First-principles data

We ran r²SCAN on wurtz-stannite HgCu2SiS4 and found that its energy of formation is -0.50 eV per atom.
When the neutral Cu_i defect in Zn2MgSe3 (I-4m2, no. 119) (30-atom cell) is calculated with MS0, the calculated widest gap near the Fermi level is 1.707 eV and the calculated gap between filled and empty levels is 0.000 eV.
We ran PET-OMat-S (machine-learned potential) on HfZr2TiN4 (P4mm) and found that its volume is 11.5 Å³ per atom.
When Al3Zn(110) surface (P4/mmm, no. 123) (4.0 Å film) is calculated with GGA-PBEsol (remark: doubtful), the density of states within about 0.2 eV of the Fermi level is 0.438 states/eV per atom.
We ran HSE on a neutral Rh vacancy in Ru3Rh2CoAl6 (Immm) (24-atom cell) and found that its density of states within about 0.4 eV of the Fermi level is 0.247 states/eV per atom.
When the Sc_Ti defect (site 1 of 2) in Ti (titanium) (C2/m, no. 12) (1 in 36) is calculated with optB88-vdW (remark: doubtful: it includes the strain energy of another functional's geometry), the substitution energy is 0.31 eV.
We ran GW (G₀W₀@r2SCAN) on SnKH(010) surface (P2_1/m, no. 11) (9.2 Å film) and found that its calculated band gap is 1.61 eV.
We ran GGA-PBEsol on the Zn_In defect in BiIn2Pd8 (Cmmm, no. 65) (1 in 6) and found that its density of states within about 0.4 eV of the Fermi level is 0.542 states/eV per atom.